First-principles data

When substitutional S on the Te site (site 1 of 4) in MgCd4SeTe4 (Cm) (1 in 12) is calculated with DSH, the calculated widest gap near the Fermi level is 1.995 eV and the calculated gap between filled and empty levels is 1.995 eV.
We ran LDA on the (100) surface plane of IrPt4Pd3 (I4/mmm) (5.8 Å film) and found that its calculated band gap is 0.00 eV.
When VRh2Ga (I4/mmm) is calculated with HSE06, the calculated band gap is 0.00 eV.
We ran PBEsol on substitutional Si on the Co site in Co2B (dicobalt boride) (I4/mcm) (6.25% Si) and found that its density of states within about 0.4 eV of the Fermi level is 0.978 states/eV per atom, its spin polarisation near the Fermi level is -38.14 %, its net spin moment of the cell is 10.9 μB and its largest spin moment on one atom is 1.154 μB.
We ran r2SCAN on the (100) surface plane of Sc5Si2Te2 (Cmce) (14.2 Å film) and found that its density of states within about 0.2 eV of the Fermi level is 1.005 states/eV per atom.
When TaNbPd12Zn2 (I4/mmm) is calculated with PBEsol, the density of states within about 0.4 eV of the Fermi level is 0.493 states/eV per atom, the shear modulus (Hill average) is 81.47 GPa, the Young's modulus (Hill average) is 215.5 GPa, the highest zone-centre vibration of the computed cell is 240.1 cm⁻¹, the energy of mixing from TaPd6Zn and NbPd6Zn in the P4/mmm structure is 0.125 meV/atom and the Poisson's ratio (Hill average) is 0.322.
We ran r2SCAN-L on a neutral vacancy on the Po sublattice in NiPo (nickel polonide) (P63/mmc) (32-atom cell, Ni-rich) (remark: doubtful: it includes the strain energy of another functional's geometry) and found that its formation energy is 1.51 eV.
We ran PBEsol on a neutral Mo antisite on the Hf site in HfTiMo2N2 (Pm) (24-atom cell, from the pure elements) and found that its formation energy is 1.53 eV.
We ran PET-OMAD-S (machine-learned potential) on the (001) surface plane of La2Pd2Au3 (C2/m) (6.7 Å film) and found that its surface energy is 1.10 J/m2.
We ran PBEsol on the (10-10) surface of Sc3Cu3SiGe2 (P-62m) (16.7 Å film) and found that its surface energy is 1.87 J/m2.
When In substituting for Sn (site 2 of 4) in Sn4S7Te (Pm) (25% In) is calculated with r2SCAN+rVV10 (remark: doubtful: the average over energy may be far from the value at the Fermi level itself, and can even change the other way), the density of states within about 0.4 eV of the Fermi level is 0.230 states/eV per atom.
We ran revTPSS on substitutional In on the Hg site in AgHg2GaSe4 (I-42m) (1 in 8) (remark: doubtful: it includes the strain energy of another functional's geometry) and found that its substitution energy is -0.30 eV.